Task: estimate the transition-state theory with Eckart tunneling on r2SCAN-D4//ωB97X-D3(BJ) result for the gas-phase protolysis BCl3 + CH3OH → BCl2OCH3 + HCl (remark: the same calculation in ωB97M-V missed its lab check on rates).
Answer: log10 of the rate constant in cm³ molecule⁻¹ s⁻¹ (100 °C, high-pressure limit) -15.3, log10 of the rate constant in cm³ molecule⁻¹ s⁻¹ (200 °C, high-pressure limit) -15.0, log10 of the rate constant in cm³ molecule⁻¹ s⁻¹ (300 °C, high-pressure limit) -14.8 and log10 of the rate constant in cm³ molecule⁻¹ s⁻¹ (400 °C, high-pressure limit) -14.6

Q: What does transition-state theory with Eckart tunneling on ωB97M-V//ωB97X-D3(BJ) give for the gas-phase ligand exchange Cu(Me-amd) + Si2H6 → CuH + CH3NC(CH3)N(CH3)SiH2SiH3 (Me-amd: N,N'-dimethylacetamidinate) (remark: not checked against measurements; overstated, as the saddle lies below the reactants; the pair may be trapped as a complex)?
A: The log10 of the rate constant in cm³ molecule⁻¹ s⁻¹ (100 °C, high-pressure limit) is -9.6, the log10 of the rate constant in cm³ molecule⁻¹ s⁻¹ (200 °C, high-pressure limit) is -9.9, the log10 of the rate constant in cm³ molecule⁻¹ s⁻¹ (300 °C, high-pressure limit) is -10.7 and the log10 of the rate constant in cm³ molecule⁻¹ s⁻¹ (400 °C, high-pressure limit) is -11.5.

Q: What does transition-state theory with Eckart tunneling on ωB97M-V//ωB97X-D3(BJ) (ωB97X-V for some structures) give for the gas-phase silylation reaction MoCl5 + SiH4 → Mo(SiH3)Cl4 + HCl (remark: not checked against measurements)?
A: The log10 of the rate constant in cm³ molecule⁻¹ s⁻¹ (100 °C, high-pressure limit) is -25.2, the log10 of the rate constant in cm³ molecule⁻¹ s⁻¹ (200 °C, high-pressure limit) is -22.7, the log10 of the rate constant in cm³ molecule⁻¹ s⁻¹ (300 °C, high-pressure limit) is -21.0 and the log10 of the rate constant in cm³ molecule⁻¹ s⁻¹ (400 °C, high-pressure limit) is -19.7.

Q: What does transition-state theory with Eckart tunneling on PBE0-D3(BJ)//ωB97X-D3(BJ) give for the gas-phase oxidative addition RhCp + H2O → RhHCp(OH) (remark: the same calculation in ωB97M-V missed its lab check on rates; needs a change of spin, so may be far slower; may be far slower at low pressure)?
A: The log10 of the rate constant in cm³ molecule⁻¹ s⁻¹ (100 °C, singlet path, high-pressure limit) is -17.1, the log10 of the rate constant in cm³ molecule⁻¹ s⁻¹ (200 °C, singlet path, high-pressure limit) is -16.3, the log10 of the rate constant in cm³ molecule⁻¹ s⁻¹ (300 °C, singlet path, high-pressure limit) is -15.7 and the log10 of the rate constant in cm³ molecule⁻¹ s⁻¹ (400 °C, singlet path, high-pressure limit) is -15.3.